ZrO₂ (zirconium(IV) oxide) [#12]
functional: r²SCAN
shortest distance from Zr to another atom: 1.928 Å